## diffusion of F toward the bulk at the stepped Ir(211) surface, θ_F = 9.6 nm⁻² (7 atoms/cell), least-bound atom, IS: lowest subsurface minimum at depth ≤ 2.15 Å, FS: lowest minimum at depth 2.15–4.3 Å, rest of the adlayer still adsorbed
BEEF-vdW on rescaled rev-vdW-DF2 geometries results
remark: not checked against measurements; metastable, as a structure with a displaced host atom lies over 1 eV lower; a lower minimum on the outer side makes the barrier from there higher; the saddle leads to a state with a displaced host atom
overall barrier (without zero-point energy): 0.73 eV

## ZB GaAs, defect pair of a substitutional silicon impurity at the gallium site and a vacant arsenic site (SiGa–VAs), charge +1, spin 1/2, about Cs symmetry, nucleus: Si with 3 As at 2.39 Å, part of the defect and with the most spin
DFT-HSE06 results
remark: this charge is never the stable one; the isotropic part lacks core polarization
isotropic ²⁹Si hyperfine coupling a: -544 MHz
axial ²⁹Si hyperfine coupling b (A∥ = a + 2b): -43.8 MHz

## Zn_5 on Ru(0001)-(2×2)-O (0.25 ML, hcp sites)
r²SCAN+rVV10 results
remark: the slab's magnetism may be an artefact; this method missed its lab check; reactions weren't searched for, so a lower one may exist
energy of a form that breaks surface bonds, relative to the lowest intact form: -0.74 eV

## wurtzite GaN (space group No. 186), defect pair of a substitutional fluorine impurity at the nitrogen site and a substitutional phosphorus impurity at the nitrogen site (FN–PN), charge +2, Cs symmetry, local vibrational mode: the 3rd highest of 4, in a phonon gap
RPBE at r²SCAN's lattice results
remark: its lab check passed, but had no case like this
harmonic wavenumber (72-site cell, one k-point): 451 cm-1